SiMe3(OMe) adsorbed on bare NiAl(110), intact molecule, surface coverage 1.08 nm^-2 by rev-vdW-DF2 -> shortest bond from adsorbate O to surface Al 2.12 Å
an O vacancy near the interface of amorphous HfO2 on amorphous InGaZn4O7, 4.3 Å into the amorphous HfO2 from interface 1, at a site bonded to 3 Hf by HISS (remark: one site in one model; shallow levels aren't counted; a lower structure may be missing) -> stable charge across the gap of amorphous InGaZn4O7 2 e
gaseous pyrazine by ωB97X-D3(BJ) -> C-H bond length 1.086 Å, C-C bond length 1.391 Å, C-N bond length 1.330 Å
α-GaN, Sr_Ga, lowest-energy configuration for each charge state by HSE06 (remark: not checked against measurements) -> transition level above the valence band top at a hydrostatic volume change of -1.5% (0/-1) 0.786 eV, transition level above the valence band top at a hydrostatic volume change of +1.5% (0/-1) 0.778 eV, transition level above the valence band top at -2% biaxial strain in the (001) plane (0/-1) 0.728 eV, transition level above the valence band top at +2% biaxial strain in the (001) plane (0/-1) 0.680 eV, transition level above the valence band top at -1% strain under uniaxial stress along [100] in the most favourable orientation (0/-1) 0.747 eV, transition level above the valence band top at +1% strain under uniaxial stress along [100] in the most favourable orientation (0/-1) 0.759 eV
pseudomorphic Al₀.₂₅Ga₀.₇₅N/GaN(0001), Ga atom (bonded to 1 H at 1.83 Å and 4 N at 1.97 to 2.03 Å; bonded to the added H; 6.1 Å into the GaN from the interface at the Ga face (0001) of GaN) at interstitial H (charge -1; 5.5 Å into the GaN from the interface at the Ga face (0001) of GaN) in a stack by HSE06 (remark: one small model of the interface; the alloy is an ordered stand-in) -> intrinsic-atomic-orbital (IAO) charge of Ga (ground state) 0.83 e
4H-SiC (P63mc), Cl on C's site next to a vacancy of Si, 4H polytype, charge +2, spin 3/2, on the hexagonal site of Si and the quasi-cubic site of C, about Cs symmetry, nucleus: Cl with 3 Si at 2.29 to 2.34 Å, part of the defect, 3.04 Å from the atom with the most spin by HSE06 (remark: a state with opposed spins is lower; the ground state is unsure; the isotropic part lacks core polarization; in a test radical the isotropic part was over 25% off the all-electron value) -> isotropic ³⁵Cl hyperfine coupling a 18.4 MHz, axial ³⁵Cl hyperfine coupling b (A∥ = a + 2b) 2.00 MHz
Al-rich antiphase boundary on (1 0 1) with displacement vector 1/2[1 -1 0] in L12 Al3Li by r2SCAN (remark: not checked against measurements) -> antiphase boundary energy (at the chemical potential of elemental Al) 0.151 J/m²
dissociation of adsorbed CH₃CH₂CH₂ into adsorbed CH₃CH₂CH and H on Pt(111) by rev-vdW-DF2 (remark: this method missed its lab check) -> activation barrier from the adsorbed reactant 0.66 eV
RuAl (Pm-3m), Ta on Ru's site at the top of the slip by [001] on (110) by r2SCAN (remark: not checked against measurements; this method probably overstates the magnetism; the straight path's top, though a path that relaxes sideways is lower) -> segregation energy (on the site nearest the fault plane, negative if bound) 0.141 eV, segregation energy (on the lowest site near the fault, negative if bound) -0.104 eV
non-crystalline SiO₂ with 4.1 surface OH groups per square nanometer, reaction O-H* + Ti(NMe2)4 → O-Ti(NMe2)3* + HNMe2 (Ti(NMe2)4 = tetrakis(dimethylamido)titanium) at a full inhibitor layer of bis(dimethylamino)dimethylsilane (bound by SiMe2(NMe2)2 + H* → SiC4H12N* + C2H7N; 2.1 per nm²), less one molecule per cell,, 1.45 nm² supercell by r²SCAN+rVV10 (remark: one patch of a glass that a learned potential made; the reference layer relaxed to a lower form; the slab has a lower form) -> reacting H-N distance at the transition state 1.28 Å, reacting Ti-O distance at the transition state 3.83 Å, reacting O-H distance at the transition state 1.20 Å, reacting Ti-N distance at the transition state 2.06 Å
Ru at the Σ5 (210)[001] symmetric tilt grain boundary in fcc Rh, solute coverage of 1.24 nm⁻² by r2SCAN (remark: this method missed its lab check) -> segregation energy from its most stable site in bulk Rh (negative if bound) (most stable site) -0.07 eV
H-covered Si(001)-2×1 with unrebonded SB steps, reaction SiH4(g) + H* → SiH3* + H2(g) (exchange with a surface group; the molecule's Si atom gives one of its own H atoms to the leaving group, and takes the surface's) at a surface Si atom at a step's edge, 4.73 nm² cell by transition-state theory on ωB97M-V//r²SCAN+rVV10 with a CCSD(T) cluster correction (remark: not checked against measurements; a lower path may exist) -> log10 of the rate of crossing the barrier in s⁻¹ (from the gas at 1 Torr, per free site, 400 °C) -11.8, log10 of the rate of crossing the barrier in s⁻¹ (from the gas at 1 Torr, per free site, 600 °C) -7.7, log10 of the rate of crossing the barrier in s⁻¹ (from the gas at 1 Torr, per free site, 800 °C) -5.1, log10 of the rate of crossing the barrier in s⁻¹ (from the gas at 1 Torr, per free site, 1000 °C) -3.3, log10 of the rate constant of crossing the barrier in s⁻¹ (from the adsorbed state, 400 °C) -4.9
amorphous In-Ga-Zn oxide (In:Ga:Zn = 1:3:2), Ga atom (bonded to 4 O; 3.41 Å from the defect) at an O vacancy (charge 0; the missing O was bonded to 2 Ga and 1 Zn; nearest metals Ga at 1.5 Å, Ga at 1.8 Å, Zn at 2.7 Å, Ga at 3.4 Å and Zn at 3.5 Å) by LAK on r²SCAN geometries (remark: such values missed their lab check; a learned potential made the glass) -> quadrupole coupling C_Q of ⁷¹Ga -11.9 MHz
perovskite cell of 8 BaTiO₃ units with 2 of its barium atoms replaced by calcium, single quasirandom configuration, fully relaxed at zero pressure by PBEsol (remark: not checked against measurements; the perovskite cell's tilts and polarity may come from its cation order) -> energy relative to 0.75 perovskite BaTiO3 + 0.25 perovskite CaTiO3 94.7 meV per formula unit
wurtzite AlN with Li on 4.17% of the cation sites and V on 4.17% of the cation sites, stress-free, one quasi-random Al44Li2V2N48 cell by LDA -> longitudinal sound speed along c at open circuit 10.35 km/s
gaseous GaMeI2, name: diiodo(methyl)gallium by ωB97X-D3(BJ) -> Ga-C distance 1.949 Å, Ga-I distance (center to ligand) 2.460 Å, smallest C-Ga-I angle 122 degrees, largest C-Ga-I angle 123 degrees, I-Ga-I angle 115 degrees
dicobalt hexacarbonyl tert-butylacetylene adsorbed on bare C54-TiSi2(001), coverage 0.64 per nm², intact by optB88-vdW (remark: partly dissociated, with a bond stretched by over 18%; the thin slab distorts; the surface is metastable, as it has a lower form) -> shortest bond from adsorbate O to surface Ti 1.93 Å
Ge(100)-(2×1), with one H on each dimer atom, adsorbed product of the step Ge-H* + Hf(NEtMe)4 → Ge-Hf(NEtMe)3* + HNEtMe, coverage 0.78 per nm² by r²SCAN on r²SCAN+rVV10 geometries (remark: the product may have lower forms) -> shift of the vacuum level by the adsorbate (relative to the adsorbate-free surface) -0.83 eV
bare W(110) versus amorphous Si3N4 with 4.3 NH2 and 4.3 NH per nm², initial uptake of HfCl4 after the inhibitor acetic acid (100 Pa; a full layer wherever it stays), precursor at 10 Pa by transition-state theory on r²SCAN+rVV10 (no better than guessing on published processes) (remark: this method missed its lab check on sticking probabilities; first steps on ideal surfaces, not a film's selectivity; one patch of a glass that a learned potential made; the limits are for a further step that takes 1 s or no time; the slab has a lower form; this approach missed its lab check on selectivity; uptake on Si3N4 may be too high; uptake on W(110) is rough) -> lower limit of log10 of the uptake rate on W(110) over that on Si3N4 (150 °C) -21.6, lower limit of log10 of the uptake rate on W(110) over that on Si3N4 (250 °C) -20.9, lower limit of log10 of the uptake rate on W(110) over that on Si3N4 (350 °C) -20.4, upper limit of log10 of the uptake rate on W(110) over that on Si3N4 (150 °C) -13.8, upper limit of log10 of the uptake rate on W(110) over that on Si3N4 (250 °C) -4.1, upper limit of log10 of the uptake rate on W(110) over that on Si3N4 (350 °C) -3.6
Au₄Al (P2₁3, no. 198), r2SCAN-relaxed structure by r2SCAN -> mean Fermi velocity 5.93 ×10⁵ m/s
AlN(0001) with 3/4 ML of F (1 ML = one per top-layer Al atom), surface Al atom (bonded to F and 3 N; 1.7 Å below the adsorbate-free surface's top heavy atom; one of 4 alike) beside reacted SiCl4 (split into Cl3Si (on F) and Cl (on Al)), adsorbate coverage of 1.00 per nm² by r²SCAN ΔSCF on r²SCAN+rVV10 geometries (remark: its lab check passed, but had no case like this; the slab has an unscreened polarization field; the slab's own field lowers the top's lines by roughly 0.55 eV against the substrate's; other products may be lower) -> core-level Al 2p3/2 binding-energy shift (relative to the substrate's own line) -0.33 eV, initial-state part of the Al 2p3/2 shift (relative to the substrate's own line) -0.74 eV
gaseous TiCl3(OSiH3), name: trichloro(siloxo)titanium by ωB97M-V//ωB97X-D3(BJ) -> Ti 3d share of the extra electron's orbital in the relaxed anion 72 %, Cl 3p share of the extra electron's orbital in the relaxed anion 16 %, share of the extra electron's orbital in the relaxed anion that lies outside the free atoms' occupied shells 9 %, root-mean-square radius of the extra electron's orbital in the relaxed anion 1.3 Å
O₂CH⁻ + Ir(O₂CH)₂ fragmentation channel in DEA to gaseous Ir(O₂CH)₃ by B2GP-PLYP-D3(BJ)//ωB97X-D3(BJ) (remark: not checked against measurements) -> thermochemical threshold energy at 0 K -0.11 eV
bcc W, r2SCAN-relaxed structure by r2SCAN -> ballistic conductance per area (across the (001) plane) 0.884 ×10¹⁵ S/m², ballistic conductance per area (across the (110) plane) 0.802 ×10¹⁵ S/m², ballistic conductance per area (across the (111) plane) 0.844 ×10¹⁵ S/m²
gas-phase reaction AlH3 → AlH + H2 by r²SCAN-D4//PBE0-D3(BJ) (remark: not checked against measurements) -> activation enthalpy at 298 K (one step) 245.8 kJ/mol
B4 ZnO, Mn_Zn, charge +1, spin 2, about Cs symmetry, nucleus: Zn with 4 O at 1.95 to 2.00 Å, 3.28 Å from the atom with the most spin by PBEsol on HSE06 geometries (remark: the isotropic part lacks core polarization) -> isotropic ⁶⁷Zn hyperfine coupling a 2.35 MHz, axial ⁶⁷Zn hyperfine coupling b (A∥ = a + 2b) 0.23 MHz
gas-phase dissociative electron attachment e⁻ + PtMe3 → PtMe2⁻ + CH3 by r²SCAN-D4//ωB97X-D3(BJ) (remark: not checked against measurements) -> thermochemical threshold energy at 0 K 0.43 eV
bcc W(110) / 6 atomic planes of Ta-terminated anti-CdI2-type Ta2N(0001) / bcc W(110) junction, stacking listed from the bottom, 9:8:9 coincidence supercell, up to 2.1% strain, close-packed rows aligned by PBEsol + Landauer transport (remark: the same calculation in r2SCAN missed its lab check on sharp joins of pure metals; an idealized interface) -> specific resistance 2.32 fΩ m², mean electron reflection probability 67.1 %, Landauer conductance per area 0.2890 ×10¹⁵ S/m²
bare (010) surface of NiSi (space group Pnma, b < a and b < c), O atom (in OH; bonded to H, and to Si of the surface; donating an H bond to O) of reacted H2O2 (split into 2 × OH (on Si)), adsorbate coverage of 0.89 per nm² by r²SCAN ΔSCF on r²SCAN+rVV10 geometries (remark: not checked against measurements; the thin slab distorts; the surface is metastable, as it has a lower form; other products may be lower) -> core-level O 1s binding-energy shift (relative to O bonded to H and O in gaseous H2O2, after adding the adsorbate-free surface's work function) -4.98 eV, initial-state part of the O 1s shift (relative to O bonded to H and O in gaseous H2O2, after adding the adsorbate-free surface's work function) -1.48 eV, final-state (screening) part of the O 1s shift (relative to O bonded to H and O in gaseous H2O2, after adding the adsorbate-free surface's work function) -3.50 eV
the 180° domain wall on (11-20) in R3c LiNbO3, the Y wall, at +3% biaxial strain across the polar axis by r2SCAN (remark: not checked against measurements) -> wall energy 157 mJ/m², barrier for the whole wall to move one step 35.4 mJ/m², change in polarization across the wall 158.5 μC/cm²
La₂Pd₂In (P4/mbm, no. 127), r2SCAN-relaxed structure by r²SCAN + Boltzmann transport with a constant mean free path (remark: not checked against measurements) -> transverse orbital magnetoresistance Δρ/ρ (averaged over three axes, with field times mean free path at 100 T nm) 3.8 %, transverse orbital magnetoresistance Δρ/ρ (averaged over three axes, with field times mean free path at 1000 T nm) 75 %, longitudinal orbital magnetoresistance Δρ/ρ (averaged over three axes, with field times mean free path at 100 T nm) 1.8 %, longitudinal orbital magnetoresistance Δρ/ρ (averaged over three axes, with field times mean free path at 1000 T nm) 26 %
an isolated pair of neutral Na and Fe atoms, lowest electronic state found, head-on collision, by centre-of-mass energy by scalar-relativistic r²SCAN (remark: not checked against measurements) -> distance of closest approach (at 1000 eV) 0.4152 Å, distance of closest approach (at 3000 eV) 0.2696 Å